GeSnSTe (Amm2), sheet, 1 layer by LDA (remark: doubtful) → ionization potential 4.60 eV
Sb4Se3Te3 (P1) by PBE+D3(BJ) → computed largest gap near EF 0.282 eV, computed energy separation between the highest filled and lowest empty states 0.282 eV [experiment: Sb2Se1.5Te1.5 (alloy): optical gap 0.09 eV (optical properties)]
Zn3SnTe4 (Pm-3m) by PBEsol → bulk elastic modulus 59 GPa
BN (F-43m), (110) surface, 7.6 Å film by PBEsol → surface formation energy 3.19 J/m²
TiWTa4Al18 (Cmmm), neutral Al vacancy (next to 8 Al, 2 Ta, 1 Ti and 1 W), 48-atom cell by r2SCAN → density of electronic states g(E) within roughly 0.4 eV on either side of the Fermi level 0.255 states/eV per atom
Ag4LiZn3 (Im-3m) by PBE+D3(BJ) (remark: doubtful: it includes the strain energy of another functional's geometry) → ΔHf -0.13 eV per atom
rock-salt LaSb (Fm-3m), (001) surface, 16.1 Å film by PBE → work function Φ 4.00 eV
monoclinic ZrO2 (P21/c), (001) surface, 10.4 Å film by PBE → ionization potential 7.01 eV